DFT results

Within transition-state theory with Eckart tunneling on ωB97M-V//ωB97X-D3(BJ), gas-phase silyl group transfer between Al(CH<sub>3</sub>)<sub>2</sub>Cl and SiHCl<sub>3</sub> producing Al(SiCl<sub>3</sub>)(CH<sub>3</sub>)Cl and CH<sub>4</sub> (remark: not checked against measurements) is found to have a log10 rate constant (cm3 molecule-1 s-1, 100 °C, high-P limit) of -34.4, a log10 rate constant (cm3 molecule-1 s-1, 200 °C, high-P limit) of -30.4, a log10 rate constant (cm3 molecule-1 s-1, 300 °C, high-P limit) of -27.7 and a log10 rate constant (cm3 molecule-1 s-1, 400 °C, high-P limit) of -25.7. Within rev-vdW-DF2, CH<sub>3</sub>CH(C)NCHCNCCH<sub>2</sub> on Ni(111) is found to have a Bader charge on the adsorbate (net) of -1.27 e, a work function shift on adsorption at 1 adsorbate per 0.85 nm² of -0.84 eV and a highest-frequency harmonic mode of the adsorbate of 3051 1/cm. Within HSE06 on r2SCAN+rVV10 geometries, Ni-doped polar orthorhombic ZrO<sub>2</sub> (Pca2₁) with Ni on 3.12% of cation sites and charge-compensating vacancies on 1.56% of O sites (fully relaxed Zr<sub>31</sub>NiO<sub>63</sub> supercell, one special quasi-random structure) (remark: not checked against measurements) is found to have a calculated bandgap (counting any defect levels) of 4.50 eV. a free-standing (-101) slab of monoclinic (P21/c) HfO<sub>2</sub> with 8 cation layers (uncapped, biaxial strain: -1.5%) was studied in r2SCAN+rVV10 (remark: this method missed its lab check), where its surface relaxation of the metal-layer spacing d_1,2 compared with the bulk crystal (first layer outermost, mean of both surfaces) equals -5.7 %, its surface relaxation of the metal-layer spacing d_2,3 compared with the bulk crystal (first layer outermost, mean of both surfaces) equals 1.3 %, its surface relaxation of the metal-layer spacing d_3,4 compared with the bulk crystal (first layer outermost, mean of both surfaces) equals 1.4 % and its surface relaxation of the metal-layer spacing d_4,5 compared with the bulk crystal (first layer outermost, mean of both surfaces) equals -0.4 %. Within optB88-vdW//rev-vdW-DF2, SiHOCH(CH<sub>3</sub>)<sub>2</sub>* dissociation into SiOCH(CH<sub>3</sub>)<sub>2</sub>* and H* on the Si-terminated C49-TiSi<sub>2</sub>(021) surface (a < c < b) (remark: not checked against measurements; the surface itself rearranges) is found to have an energy of reaction with all species adsorbed separately of -0.42 eV. HNEt2 adsorbed on hydroxylated anatase TiO2(001), with 4.7 terminal OH per nm² (coverage 0.78 per nm², reacted: C4H12N (with H from the surface, unbound)) was studied in HSE06-D3//r2SCAN+rVV10 (remark: not checked against measurements; the real surface's reconstruction is left out; other products may be lower), where its reactive adsorption energy relative to the gas-phase molecule (negative = exothermic) equals -1.42 eV. gas-phase Br⁺ formation via e⁻ + CrBr → Cr + Br⁺ + 2e⁻ was studied in r2SCAN-D4//ωB97X-D3(BJ) (remark: not checked against measurements; includes a large, rough spin-orbit shift), where its thermochemical reaction threshold ΔE(0 K) equals 15.09 eV. the formation of Si(OH)(CH<sub>3</sub>)(OSiH<sub>3</sub>)<sub>2</sub> and SiH<sub>3</sub>(OH) from Si(CH<sub>3</sub>)(OSiH<sub>3</sub>)<sub>3</sub> and H<sub>2</sub>O in aqueous solution (1 M undissociated species in pure water, implicit solvent only) was studied in ωB97M-V/SMD//B3LYP-D4 (remark: checked against only a few measurements), where its ΔG at 25 °C equals 5.2 kJ mol⁻¹ and its ΔE<sub>elec</sub> of reaction equals 21.3 kJ mol⁻¹. a 6-atom Rh cluster on bare NiAl(110) (lowest heaped or upright form) was studied in r2SCAN+rVV10, where its shortest intracluster Rh–Rh distance equals 2.55 Å, its shortest interatomic distance to Al in the surface equals 2.37 Å, its Bader net charge on the supported cluster (positive = electron-deficient) equals -4.04 e, its net Hirshfeld spin moment of the cluster equals 4.7 μ_B and its cluster adhesion energy referenced to the unrelaxed gas-phase cluster in its supported shape (positive means bound) equals 14.49 eV. the protolysis reaction MoCl<sub>4</sub>(g) + (CH<sub>3</sub>)<sub>3</sub>CNH<sub>2</sub>(g) → Mo((CH<sub>3</sub>)<sub>3</sub>CNH)Cl<sub>3</sub>(g) + HCl(g) was studied in transition-state theory with Eckart tunneling on ωB97M-V//ωB97X-D3(BJ) (remark: this method missed its lab check on rates), where its high-pressure-limit log₁₀(reaction efficiency per collision) at 100 °C equals -9.8, its high-pressure-limit log₁₀(reaction efficiency per collision) at 200 °C equals -8.9, its high-pressure-limit log₁₀(reaction efficiency per collision) at 300 °C equals -8.2 and its high-pressure-limit log₁₀(reaction efficiency per collision) at 400 °C equals -7.7. Within ωB97M-V/SMD//B3LYP-D4, Ga-As bond breaking by OH⁻(aq) in GaAs modeled as a Ga(OH)<sub>2</sub>(H<sub>2</sub>O)-AsH<sub>2</sub> cluster (with 2 extra water molecules treated explicitly, 1 mol L⁻¹ etchant, via hydrolysis) (remark: this method missed its lab check; includes the metal's uptake of water; the metal may hold too few waters) is found to have an electronic energy of the reactant complex relative to the isolated reactants of -127.1 kJ mol⁻¹, an electronic energy of the first transition state relative to the separated reactants (Ga-O forms and Ga-As breaks) of -37.9 kJ/mol, an electronic energy of the intermediate relative to the separated reactants (with the bond broken and no new group other than water on the metal) of -47.9 kJ/mol, an electronic energy of TS2 (H transfer) relative to the separated reactants of -34.7 kJ mol⁻¹ and an electronic energy of the post-reaction complex with respect to the separated reactants of -112.1 kJ mol⁻¹. Within HSE06//r2SCAN+rVV10, the removal of one surface atom as SiCl4(g) on Cl-passivated Si(111) slab, one Cl per top Si atom, with 1.7 Cl per square nanometre adsorbed on it (surface area of 1.15 nm² per cell) (remark: not checked against measurements; a rebuilt layer, which a real surface needn't reach; an upper bound) is found to have a removal energy at the easiest site found, with any ligands taken from the surface of 0.84 eV. the formation of GeF(OH)<sub>3</sub> and SnH<sub>4</sub> from HF and Ge(OH)<sub>3</sub>(SnH<sub>3</sub>) in aqueous solution (1 M undissociated species in pure water, implicit solvent only) was studied in DLPNO-CCSD(T)/CBS//B3LYP-D4 plus ωB97M-V/SMD solvation (remark: checked against only a few measurements; the continuum hydrates HF too weakly), where its ΔG at 25 °C equals -11.5 kJ mol⁻¹. A Ga atom (bonded to 5 O; 3.85 Å from the defect) at an O vacancy holding one H (charge -1; as H on metal; the missing O was bonded to 3 In; nearest metals In at 1.6 Å, In at 2.1 Å, In at 2.2 Å, Ga at 2.9 Å and Ga at 3.5 Å) in a-InGaZnO<sub>4</sub> (cooling rate 3 K/ps) was studied in LAK on r2SCAN geometries (remark: such values missed their lab check; a learned potential made the glass; metals trap two of the electrons, and in HSE06 such forms are almost never as stable as charge +1), where its ⁷¹Ga NMR quadrupolar coupling parameter C_Q equals 5.5 MHz. H<sub>2</sub>O adsorbed on the Al/Sc-terminated Al<sub>3</sub>Sc(111) surface was studied in detailed balance with unit sticking on optB88-vdW//rev-vdW-DF2 (remark: the same calculation in rev-vdW-DF2 missed its lab check on binding energies), where its log10(k<sub>des</sub>/s⁻¹) at 200 °C equals 7.1, its log10(k<sub>des</sub>/s⁻¹) at 300 °C equals 8.4 and its log10(k<sub>des</sub>/s⁻¹) at 400 °C equals 9.2. Within optB88-vdW//rev-vdW-DF2, the reaction Ni(tmeda)Cl2* → Ni(tmeda)Cl* + Cl* on Ni/Si-terminated NiSi(111) (tmeda: tetramethylethylenediamine) (remark: the same calculation in rev-vdW-DF2 missed its lab check; it probably has a faster way to split; further bonds break past the saddle) is found to have a forward activation barrier from the adsorbed reactant of 0.11 eV and a transition-state energy referenced to the vapor-phase reactant of -2.24 eV. a missing O atom near the interface of noncrystalline Al<sub>2</sub>O<sub>3</sub> with the β-Ga<sub>2</sub>O<sub>3</sub>(-201) surface (site in the amorphous Al<sub>2</sub>O<sub>3</sub> film, 5.4 Å off interface 2, CN = 3 (Al)) was studied in TASK (remark: one site in one model; not converged with the cell's size; a lower structure may be missing; the same calculation in HSE06 missed its lab check), where its thermodynamic transition level ε(+2/0) relative to the β-Ga<sub>2</sub>O<sub>3</sub> VBM equals 3.28 eV. Within HSE06 on r2SCAN geometries, an O atom (bonded to 2 In and 1 Ga; 3.09 Å from the defect) at an O vacancy (charge 0; the missing O was bonded to 1 In and 2 Ga; nearest metals Ga at 1.6 Å, Ga at 1.8 Å, In at 2.2 Å, Ga at 3.2 Å and Ga at 3.5 Å) in amorphous oxide of In and Ga in the atomic ratio 1:2 (remark: such values missed their lab check; a learned potential made the glass) is found to have a C_Q (e²qQ/h) of ¹⁷O of 5.58 MHz. the loss of one O atom from adsorbed RuO<sub>2</sub> to the Ru(0001) surface, leaving RuO* and O*, at a silicon precoverage of 15.7 atoms per nm² (in-plane cell area 1.02 nm²) was studied in optB88-vdW//rev-vdW-DF2 (remark: this method puts whole depositions too far uphill; the layer is metastable), where its energy of reaction with all species adsorbed separately equals -0.42 eV. Within r2SCAN+rVV10, ZrCp(NMe2)3 adsorbed on bare MgO(100) (non-dissociative adsorption, θ = 0.71 nm⁻²) (remark: a bond of the surface opens) is found to have a shortest N-Mg bond length between adsorbate and surface of 2.28 Å, a shortest Zr-O bond length between adsorbate and surface of 2.27 Å, a largest adsorption-induced change in Zr-C bond length of 0.185 Å, a largest adsorption-induced change in Zr-N bond length of 0.149 Å and a largest change in C-C bond length on adsorption of -0.015 Å. Within PBEsol on HSE06 geometries, N<sub>O</sub> in baddeleyite (zirconium(IV) oxide) (charge 0, spin 1/2, on the O site with 3 Zr at a mean 2.09 Å, about C1 symmetry, nucleus: O with 3 Zr at 2.05 to 2.16 Å, 2.83 Å from the atom with the most spin) (remark: this charge is never the stable one) is found to have an isotropic ¹⁷O hyperfine constant A<sub>iso</sub> of -6.56 MHz, an anisotropic ¹⁷O hyperfine coupling constant b (A∥ = a + 2b) of -6.74 MHz, a ¹⁷O quadrupole coupling constant of -0.77 MHz and a net unpaired spin inside the atomic Voronoi polyhedron of 0.043 electrons. Cl<sub>i</sub> in 2H-molybdenum(IV) telluride (space group P6<sub>3</sub>/mmc, No. 194) (atoms exchanged with reservoirs of the pure elements) was studied in HSE06 (remark: a lower state may be missing; not checked against measurements), where its defect formation enthalpy with the Fermi energy at midgap equals 1.20 eV, its defect charge state q (E<sub>F</sub> at midgap) equals -1 e, its defect formation energy at the valence band maximum (q = +1) equals 1.19 eV and its defect formation energy at the valence band maximum (q = -1) equals 1.81 eV. Within PBEsol, a 6-atom In cluster on bare tetragonal W2N(001), of the β-Mo2N type (lowest form found, unreacted with the surface) (remark: the same calculation in r2SCAN+rVV10 missed its lab check; a larger cell may hold a lower, longer shape; the surface is metastable, as it has a lower form) is found to have a cluster binding energy per atom vs. separated adatoms on the surface (positive = bound) of -0.07 eV, a detachment energy of one atom to an isolated adatom of -0.37 eV, a mean adsorption energy per atom relative to free atoms (positive = exothermic) of 3.44 eV, a fragmentation energy into adsorbed clusters of 4 and 2 atoms of -0.02 eV and a fragmentation energy into adsorbed clusters of 3 and 3 atoms of -0.22 eV. An O atom (bonded to 3 Ga; 2.72 Å from the defect) at an O vacancy (charge 0; the missing O was bonded to 3 Ga; nearest metals Ga at 1.4 Å, Ga at 1.5 Å, Ga at 2.1 Å, Ga at 3.2 Å and Ga at 3.3 Å) in amorphous oxide of Ga and Zn in the atomic ratio 5:1 was studied in LAK on r2SCAN geometries (remark: such values missed their lab check; a learned potential made the glass), where its C_Q (e²qQ/h) of ¹⁷O equals 6.24 MHz. Within RPBE//r2SCAN+rVV10, the reaction Al* + 3 F* + TMEDA(g) → AlF3(TMEDA)(g) (TMEDA = tetramethylethylenediamine) at the added Al atom (originally bonded to 5 F) on α-AlF<sub>3</sub>(01-12) plus one AlF<sub>3</sub> unit (surface area of 1.92 nm² per cell) (remark: not checked against measurements) is found to have a ΔE<sub>rxn</sub> per atom removed (overall reaction) of 0.49 eV. A Hf atom (in H6HfN3; bonded to 3 N, and to 2 N of the surface) of the adsorbed product of the step N-Hf(NH2)2(NEtMe)* + NH3 → N-Hf(NH2)3* + HNEtMe (earlier: Hf(NEtMe)4 binds at N-H and loses NEtMe as HNEtMe, then NH3 replaces the grafted group's NEtMe with NH2, releasing HNEtMe (twice)) on β-Si3N4(0001) with 6.0 NH2 and 6.0 NH per nm² (coverage 0.67 per nm²) was studied in PBEsol ΔSCF on r2SCAN+rVV10 geometries (remark: its lab check passed, but had no case like this; its calibration, in a metal, may not carry over; the product may have lower forms; less sure for a transition metal in a compound), where its Hf 4f7/2 binding energy (referenced to the vacuum level of the adsorbate-free surface, calibrated to one measured line) equals 19.16 eV. Within PBEsol ΔSCF on r2SCAN+rVV10 geometries, a C atom (bonded to 3 H and Al; C-Al 1.96 Å; one of 2 alike) of intact adsorbed AlMe3 on amorphous SiO<sub>2</sub> surface at a coverage of 4.1 OH per nm² (0.69 nm⁻² coverage) (remark: its lab check passed, but had no case like this; one small patch, and a learned potential made the glass; the surface is metastable, as it has a lower form; at best metastable, as a reacted form is lower) is found to have a C 1s binding energy (referenced to the vacuum level of the adsorbate-free surface, calibrated to one measured line) of 288.17 eV. Within r2SCAN+rVV10, TiF4 adsorbed on bare RuAl(110) (coverage 1.00 per nm², intact) (remark: this method missed its lab check) is found to have an E<sub>ads</sub> (negative for stable adsorption) of -1.65 eV. The reaction [C2H5S]* + MoCl5 → Cl* + [C2H5S]MoCl4 at a full inhibitor layer of ethanethiol (bound by EtSH → C2H5S* + ½ H2; 6.1 per nm²) on bare (110) face of tungsten (A = 1.48 nm², P = 10 Pa) was studied in transition-state theory on rev-vdW-DF2//r2SCAN+rVV10 (remark: not checked against measurements; each molecule is taken to wait as the bound ion; with estimated vibrations), where its log k<sub>b</sub> (base 10, backward reaction, s⁻¹) at 400 °C equals 11.5 and its log10 γ (γ = reaction probability per collision) at 400 °C equals -12.6. An In atom (bonded to 6 O at 2.10 to 2.49 Å) in amorphous In-Ga-Zn oxide (In:Ga:Zn = 2:3:1) (defect-free, quenched sample 1) was studied in HSE06 on r2SCAN geometries (remark: such values missed their lab check, which had only other elements; a learned potential made the glass), where its nuclear quadrupole interaction constant C_Q(¹¹⁵In) equals -191 MHz. Within ωB97M-V/SMD//B3LYP-D4 with no outer waters, [Ni(CO<sub>3</sub>)(H<sub>2</sub>O)<sub>4</sub>] in aqueous solution (distorted octahedral, triplet, ligand bound by 2 O; ligand, in any protonation state: carbonate) is found to have a HOMO eigenvalue of -8.958 eV, a lowest unoccupied molecular orbital (LUMO) energy (state may be diffuse) of 0.557 eV, a continuum solvation energy of -303.2 kJ mol⁻¹ and a net dipole moment of 20.48 D. Mg-doped polar orthorhombic Hf<sub>0.5</sub>Zr<sub>0.5</sub>O<sub>2</sub> (Pca2₁) with Mg on 3.12% of cation sites and charge-compensating vacancies on 1.56% of O sites ((001) film, equibiaxial strain -3%, one SQS realization (Zr<sub>16</sub>Hf<sub>15</sub>MgO<sub>63</sub>), lowest unconstrained path found for polarization switching in 32 f.u.) was studied in HSE06 on r2SCAN+rVV10 geometries (remark: not checked against measurements; the path passes a structure below both polar states), where its energy barrier for polarization reversal equals 28.9 meV per formula unit.